Simulation summary

| formula | case | functional | remark | shortest pseudocubic lattice parameter [Å] | intermediate pseudo-cubic cell parameter [Å] | longest pseudocubic lattice constant [Å] |
|---|---|---|---|---|---|---|
| tetragonal (P42/nmc) ZrO2 with In on 3.12% of the cation sites and Ta on 3.12% of the cation sites | stress-free, one quasi-random Zr30InTaO64 cell | PBEsol | not checked against measurements | 5.069 | 5.069 | 5.190 |
| tetragonal P42/nmc HfO<sub>2</sub> with Ca substituting 3.12% of the cation sites and charge-compensating vacancies on 1.56% of the O sites | epitaxially strained to the (001) plane of the polar phase at -1% biaxial strain, in its own lowest-energy orientation, single Hf<sub>31</sub>CaO<sub>63</sub> SQS | r2SCAN | not checked against measurements; the tetragonal cell has distorted in this method | 4.983 | 5.130 | 5.198 |
| tetragonal Hf<sub>0.5</sub>Zr<sub>0.5</sub>O<sub>2</sub> in P42/nmc with Ge at 3.12% of the cation sites and uncompensated O vacancies at 3.12% of the O sites | zero external stress, random alloy modelled by one Zr<sub>16</sub>Hf<sub>15</sub>GeO<sub>62</sub> SQS | PBEsol | not checked against measurements | 5.057 | 5.060 | 5.171 |
| polar orthorhombic (Pca21) HfO2 with Sr on 3.12% of the cation sites and compensating vacancies on 1.56% of the O sites | clamped to the polar phase's (111) plane at +2% biaxial strain, in its own lowest orientation, one quasi-random Hf31SrO63 cell | r2SCAN | not checked against measurements | 5.077 | 5.115 | 5.308 |